Computed values

A nanosheet of Ge₂SbScSe₅ (P3m1, trigonal) (number of layers: 1) was studied in DFT (LDA) (remark: doubtful: it includes the strain energy of another functional's geometry), where its E_form equals -0.60 eV/atom.

In₂GaAsSb₂ (P3m1, trigonal) was studied in DFT (PBEsol) (remark: doubtful: it includes the strain energy of another functional's geometry), where its E_form equals -0.10 eV/atom.

Zr₂TiS₃Se₃ (R3, rhombohedral) was studied in PBE+D3(BJ), where its E_form equals -1.41 eV/atom.

FeMoPSb (Pm, monoclinic) was studied in MACE-MPA-0 (machine-learned potential), where its E_form equals -0.21 eV/atom.

ordered Zn₀.₂₅Cd₀.₇₅Se (I-42m, tetragonal) was studied in r²SCAN+D4, where its E_form equals -0.59 eV/atom.

Ca4BiSbO (Cmcm) was studied in RPBE (remark: doubtful: it includes the strain energy of another functional's geometry), where its E_form equals -1.50 eV/atom.

PbCdHgSeTe₂ (Cm, monoclinic) was studied in DFT (LDA) (remark: doubtful: it includes the strain energy of another functional's geometry), where its E_form equals -0.24 eV/atom.

Within PET-OMat-S (machine-learned potential), hexagonal GdCl₃ is found to have an E_form of -2.46 eV/atom. Experiment gives GdCl3 (P63/m) a formation enthalpy of -1008 kJ/mol (298 K).

Within DFT (r2SCAN), ordered Hf₀.₅Zr₀.₅O₂ (Pmmn, orthorhombic) (remark: doubtful: it includes the strain energy of another functional's geometry) is found to have an E_form of -3.82 eV/atom.

B2 CoAl (Pm-3m, cubic) was studied in SevenNet-l3i5 (machine-learned potential), where its E_form equals -0.65 eV/atom. Experiment gives it a formation enthalpy of -108.4 kJ/mol, or -0.5616 eV/atom (B2).

cubic CdF₂ was studied in DFT (PBE), where its E_form equals -2.18 eV/atom. Experiment gives it a formation enthalpy of -700.4 kJ/mol, or -2.42 eV/atom (298 K, fluorine bomb calorimetry).

beta-MgCl₂ was studied in DFT (LDA) (remark: doubtful: it includes the strain energy of another functional's geometry), where its E_form equals -2.08 eV/atom. Experimentally, MgCl2 (R-3m) has a formation enthalpy of -641.32 kJ/mol (298.15 K).

Within DFT (r2SCAN), TiSn₃S₄Te₂Se₂ (C2/m, monoclinic) is found to have an E_form of -0.57 eV/atom.

W₄Sn₃MoS₁₆ (P-6m2, hexagonal) was studied in PBE+D3(BJ), where its E_form equals -0.55 eV/atom.

B20 MnSi was studied in AM05 (remark: doubtful: it includes the strain energy of another functional's geometry), where its E_form equals -0.60 eV/atom. In the lab, MnSi (P213) shows a formation enthalpy of -58.8 kJ/mol (298 K).

Li2AgSn (Fm-3m) was studied in rSCAN (remark: doubtful: it includes the strain energy of another functional's geometry), where its E_form equals -0.26 eV/atom.

LaTiO₃ (I4/mcm, tetragonal) was studied in DFT (PBE), where its E_form equals -3.23 eV/atom.

Within vdW-DF2, CoNiGeSi (Pmc2₁, orthorhombic) (remark: doubtful: it includes the strain energy of another functional's geometry) is found to have an E_form of 0.00 eV/atom.

Within DFT (PBE), clinoenstatite-type MgGeO₃ is found to have an E_form of -2.15 eV/atom. Experiment gives MgGeO3 (phase not stated) a formation enthalpy of -1208.3 kJ/mol (298 K).

Within DFT (PBE), Cu3Au-type ZrIr₃ is found to have an E_form of -0.74 eV/atom.

Within PET-OMat-S+D3(BJ) (machine-learned potential), a sheet of InGa3Se4 (Cm) (1 layer) is found to have an E_form of -0.47 eV/atom.

HfMn₃Fe₃Si₅Ge (P1, triclinic) was studied in DFT (PBEsol) (remark: not the ground state), where its E_form equals -0.54 eV/atom.

Within DFT (PBEsol), Pt2GeSi (Pmma) is found to have an E_form of -0.53 eV/atom.

Within vdW-DF-cx, CuRu₃ (Pm-3m, cubic) (remark: doubtful: it includes the strain energy of another functional's geometry) is found to have an E_form of 0.40 eV/atom.